Relaxed structures from a DFT study of the aqueous equilibrium [TiO(H2O)5]²⁺ + C4H6O5 ⇌ [TiO(C4H6O5)(H2O)4]²⁺ + H2O; ligand, in any protonation state: L-malate

They can include metastable forms and fragments. Learned potentials proposed many of the starting structures.

A dissolved species (4 C, 14 H, 10 O and 1 Ti atoms, charge +2, singlet), relaxed in B3LYP-D4 in a continuum of water:
29
pbc="F F F"
Ti 0.868 1.337 0.329
O 0.202 0.372 -0.985
C -0.624 -0.48 -1.716
C -0.094 -1.914 -1.717
C -0.267 -2.664 -0.423
O -0.757 -2.203 0.6
O 0.155 -3.916 -0.504
C -2.083 -0.348 -1.269
O -2.845 -1.295 -1.784
O -2.517 0.556 -0.575
H -0.623 -0.137 -2.767
H -0.583 -2.494 -2.514
H 0.978 -1.895 -1.968
O -0.889 2.39 0.382
O 2.507 0.103 0.726
O 0.048 0.042 1.787
O 1.308 2.419 2.109
O 1.914 2.505 -0.538
H 0.03 -4.371 0.352
H -3.78 -1.156 -1.534
H -1.167 2.84 1.198
H -1.633 1.805 0.062
H 2.523 -0.407 1.554
H 3.402 0.455 0.584
H -0.359 -0.767 1.382
H -0.577 0.392 2.443
H 1.532 3.362 2.034
H 0.787 2.318 2.923
H 2.544 3.15 -0.173

A dissolved species (4 C, 14 H, 10 O and 1 Ti atoms, charge +2, singlet), relaxed in B3LYP-D4 in a continuum of water:
29
pbc="F F F"
Ti 1.237 1.147 1.656
O -0.781 0.942 -1.655
C -1.519 -0.229 -1.354
C -1.116 -1.362 -2.294
C 0.28 -1.898 -2.093
O 0.811 -2.587 -3.096
O 0.921 -1.777 -1.063
C -1.412 -0.58 0.13
O -0.865 0.122 0.965
O -2.043 -1.697 0.43
H -2.592 -0.041 -1.525
H -1.241 -1.02 -3.332
H -1.802 -2.215 -2.162
O 0.511 0.425 3.474
O -0.044 2.778 1.861
O 2.606 1.793 2.208
O 1.378 1.614 -0.333
O 1.871 -0.756 1.205
H -1.342 1.724 -1.527
H 0.228 -2.623 -3.876
H -1.985 -1.879 1.389
H 0.763 0.846 4.313
H -0.415 0.137 3.555
H -0.913 2.77 1.423
H 0.302 3.685 1.803
H 0.619 1.308 -0.915
H 2.214 1.505 -0.815
H 2.819 -0.962 1.25
H 1.507 -1.169 0.38

A dissolved species (4 C, 12 H, 9 O and 1 Ti atoms, charge +2, singlet), relaxed in B3LYP-D4 in a continuum of water:
26
pbc="F F F"
Ti -0.315 -1.164 -0.45
O 0.74 0.222 -0.764
C 1.577 0.81 0.212
C 1.439 2.323 0.298
C 0.124 2.871 0.792
O 0.187 4.174 1.016
O -0.907 2.237 0.981
C 1.274 0.044 1.517
O 0.46 -0.977 1.297
O 1.745 0.33 2.596
H 2.625 0.59 -0.053
H 2.234 2.714 0.952
H 1.628 2.759 -0.696
O 0.98 -2.539 -1.206
O -1.277 -2.754 0.47
O -1.378 -1.505 -2.189
O -1.859 0.049 -0.035
H -0.685 4.508 1.307
H 0.736 -3.471 -1.354
H 1.678 -2.302 -1.843
H -1.273 -2.922 1.427
H -2.04 -3.214 0.078
H -1.201 -2.236 -2.805
H -2.279 -1.176 -2.351
H -1.555 0.909 0.392
H -2.658 -0.279 0.413

A dissolved species with 12 outer waters (4 C, 38 H, 22 O and 1 Ti atoms, charge +2, singlet), relaxed in B3LYP-D4 in a continuum of water:
65
pbc="F F F"
Ti 1.227 1.257 -0.865
O 0.537 0.702 -2.412
C -0.371 0.173 -3.325
C -0.289 -1.357 -3.36
C -0.663 -2.011 -2.052
O -1.548 -1.556 -1.321
O 0.023 -3.088 -1.775
C -1.776 0.741 -3.093
O -2.697 0.141 -3.803
O -1.994 1.71 -2.374
H -0.1 0.53 -4.337
H -0.973 -1.743 -4.132
H 0.728 -1.654 -3.647
O -0.062 2.878 -0.929
O 2.218 -0.455 -0.401
O -0.315 0.321 0.217
O 1.709 1.891 1.096
O 2.717 2.087 -1.447
H -0.175 -3.466 -0.845
H -3.61 0.578 -3.698
H -0.467 3.239 -0.089
H -0.823 2.568 -1.491
H 1.905 -1.055 0.336
H 3.224 -0.433 -0.373
H -0.933 -0.226 -0.306
H -0.817 0.734 0.974
H 1.59 2.848 1.378
H 1.427 1.318 1.859
H 3.457 2.34 -0.849
O 1.493 -2.054 1.599
H 2.278 -2.496 1.957
H 0.894 -2.784 1.3
O -0.227 -3.974 0.638
H -0.131 -4.946 0.81
H -1.076 -3.681 1.028
O -1.513 1.319 2.36
H -2.348 0.813 2.527
H -0.805 0.931 2.916
O -3.778 -0.196 2.59
H -3.409 -0.956 2.085
H -4.498 0.149 2.04
O 4.515 2.249 0.653
H 5.047 2.931 1.089
H 3.689 2.168 1.169
O -2.239 -2.174 1.359
H -2.111 -1.99 0.403
H -1.487 -1.727 1.78
O 0.044 -6.635 1.1
H 0.137 -7.151 0.283
H 0.835 -6.854 1.617
O 4.839 -0.293 -0.314
H 4.924 0.596 0.104
H 5.241 -0.914 0.312
O -1.201 3.777 1.31
H -1.427 2.934 1.781
H -2.02 4.288 1.234
O 1.38 4.407 1.832
H 0.396 4.383 1.783
H 1.591 4.551 2.767
O 0.924 0.228 3.08
H 1.065 -0.649 2.653
H 1.45 0.216 3.894
O -5.092 1.137 -3.631
H -5.243 1.85 -4.275
H -5.288 1.537 -2.768

A dissolved species with 12 outer waters (4 C, 38 H, 22 O and 1 Ti atoms, charge +2, singlet), relaxed in B3LYP-D4 in a continuum of water:
65
pbc="F F F"
Ti 0.304 0.995 -1.161
O -0.491 0.023 -2.431
C -1.398 -0.833 -3.049
C -0.831 -2.245 -3.194
C -0.672 -3.044 -1.924
O -1.079 -2.673 -0.819
O -0.072 -4.189 -2.125
C -2.78 -0.759 -2.389
O -3.571 -1.742 -2.734
O -3.126 0.172 -1.668
H -1.576 -0.464 -4.077
H -1.468 -2.834 -3.872
H 0.152 -2.18 -3.684
O -1.398 2.107 -1.023
O 1.881 -0.303 -0.811
O -0.631 -0.286 0.344
O 0.862 2.015 0.572
O 1.341 2.072 -2.126
H 0.045 -4.767 -1.287
H -4.504 -1.637 -2.338
H -1.684 2.631 -0.202
H -2.149 1.505 -1.269
H 1.862 -0.777 0.066
H 2.796 0.069 -0.927
H -0.923 -1.12 -0.097
H 0.051 -0.586 1.005
H 1.835 2.083 0.77
H 0.438 1.849 1.459
H 2.004 2.764 -1.839
O -2.355 3.334 1.054
H -2.567 2.517 1.554
H -1.702 3.812 1.619
O 0.388 -5.741 -0.108
H -0.278 -6.44 -0.011
H 0.273 -5.152 0.677
O -2.477 0.763 2.134
H -1.987 0.279 1.432
H -3.117 0.139 2.508
O 3.443 1.975 1.305
H 3.932 1.587 0.541
H 3.945 2.756 1.584
O 4.35 0.76 -0.979
H 4.498 1.369 -1.721
H 5.096 0.139 -0.998
O 3.061 0.059 3.297
H 3.228 0.79 2.656
H 2.673 0.485 4.076
O 3.073 3.947 -1.37
H 3.894 3.93 -1.888
H 3.35 3.736 -0.463
O -5.993 -1.548 -1.806
H -6.25 -2.333 -1.295
H -6.088 -0.806 -1.186
O 0 -3.658 1.603
H -0.66 -3.737 2.309
H -0.485 -3.296 0.828
O 1.457 -1.303 1.604
H 1.99 -0.923 2.346
H 1.142 -2.205 1.825
O -0.101 1.715 3.053
H 0.436 1.103 3.578
H -0.987 1.293 2.944
O -0.481 4.447 2.785
H 0.281 4.824 2.319
H -0.204 3.535 3.024

A dissolved species with 12 outer waters (4 C, 38 H, 22 O and 1 Ti atoms, charge +2, singlet), relaxed in B3LYP-D4 in a continuum of water:
65
pbc="F F F"
Ti 0.887 1.104 0.513
O -0.799 0.217 -2.914
C -1.516 -0.92 -2.473
C -1.007 -2.17 -3.175
C 0.402 -2.587 -2.822
O 1.003 -3.429 -3.629
O 0.988 -2.201 -1.812
C -1.503 -0.983 -0.947
O -1.22 0.004 -0.284
O -1.869 -2.124 -0.413
H -2.585 -0.818 -2.741
H -1.079 -2.021 -4.262
H -1.66 -3.026 -2.939
O -0.282 0.687 2.162
O -0.179 2.761 0.021
O 2.157 1.812 1.252
O 1.368 1.024 -1.46
O 1.507 -0.866 0.506
H -1.282 1.034 -2.63
H 0.455 -3.701 -4.438
H -1.764 -2.064 0.592
H 0.063 0.898 3.085
H -0.738 -0.199 2.184
H -0.875 2.71 -0.698
H -0.449 3.439 0.705
H 0.679 0.636 -2.063
H 2.294 0.742 -1.766
H 1.438 -1.462 1.31
H 1.255 -1.389 -0.287
O -0.947 4.346 1.997
H -1.308 5.227 1.816
H -1.713 3.766 2.221
O 1.465 3.67 3.287
H 0.623 4.009 2.91
H 1.845 3.141 2.554
O -4.007 1.9 -0.196
H -3.574 1.98 0.687
H -4.281 0.973 -0.26
O -1.995 2.46 -1.888
H -2.8 2.253 -1.337
H -2.229 3.223 -2.44
O 3.772 0.337 -2.128
H 3.982 0.504 -3.059
H 3.851 -0.646 -2.009
O 0.681 1.396 4.489
H 0.03 1.543 5.192
H 0.986 2.299 4.192
O -1.347 -1.804 2.167
H -1.98 -2.061 2.855
H -0.478 -2.211 2.415
O 2.195 -0.908 4.662
H 1.73 -0.039 4.636
H 3.135 -0.697 4.557
O 3.767 -2.34 -1.652
H 2.795 -2.453 -1.739
H 4.15 -2.895 -2.349
O -0.341 -4.239 -5.712
H 0.237 -4.71 -6.334
H -0.736 -3.52 -6.232
O 1.241 -2.39 2.639
H 1.676 -3.256 2.632
H 1.621 -1.884 3.411
O -2.677 2.248 2.216
H -3.166 2.013 3.02
H -1.894 1.657 2.202

A dissolved species with 12 outer waters (4 C, 38 H, 22 O and 1 Ti atoms, charge +2, singlet), relaxed in B3LYP-D4 in a continuum of water:
65
pbc="F F F"
Ti 0.733 0.92 0.927
O -0.457 0.313 -2.725
C -0.934 -1.008 -2.586
C -0.071 -1.978 -3.389
C 1.353 -2.139 -2.907
O 2.227 -2.611 -3.767
O 1.716 -1.884 -1.762
C -1.105 -1.387 -1.115
O -0.921 -0.599 -0.196
O -1.545 -2.608 -0.939
H -1.952 -1.077 -3.009
H -0.068 -1.654 -4.439
H -0.525 -2.982 -3.375
O -0.329 0.218 2.513
O -0.679 2.343 0.678
O 1.922 1.744 1.689
O 1.292 1.283 -1.012
O 1.738 -0.894 0.764
H -1.225 0.938 -2.587
H 1.859 -2.788 -4.694
H -1.732 -2.797 0.047
H -0.204 0.69 3.393
H -1.314 -0.004 2.409
H -1.645 2.112 0.555
H -0.456 3.21 0.209
H 0.667 0.889 -1.692
H 2.221 0.987 -1.256
H 2.708 -0.772 0.937
H 1.657 -1.33 -0.118
O -2.075 -3.025 1.565
H -1.243 -2.981 2.113
H -2.516 -3.858 1.792
O 1.43 -3.174 -6.188
H 2.11 -2.93 -6.837
H 0.631 -2.703 -6.476
O -3.189 1.559 0.401
H -3.173 0.78 1.015
H -3.872 2.157 0.742
O 0.087 4.572 -0.434
H 1.031 4.538 -0.132
H 0.126 4.499 -1.401
O 2.586 4.269 0.634
H 3.293 4.151 -0.019
H 2.449 3.376 1.021
O -0.008 1.477 4.791
H 0.573 2.246 4.673
H 0.437 0.932 5.46
O 3.691 0.307 -1.585
H 4.068 0.216 -0.684
H 3.343 -0.582 -1.784
O -2.837 -0.434 2.209
H -2.755 -1.389 1.985
H -3.34 -0.38 3.06
O 4.229 0.008 1.156
H 3.876 0.794 1.612
H 4.951 -0.328 1.708
O -4.215 -0.203 4.557
H -3.987 0.62 5.019
H -3.999 -0.904 5.193
O -2.607 1.826 -2.311
H -2.441 2.776 -2.407
H -2.861 1.704 -1.368
O 0.165 -2.575 2.993
H 0.151 -1.605 2.862
H 0.954 -2.871 2.513
